Simulation summary

Formula  Case  Functional  Surface energy [J/m²]
orthorhombic perovskite CdSnO3(001)  11.0 Å thick layer  HSE06  1.2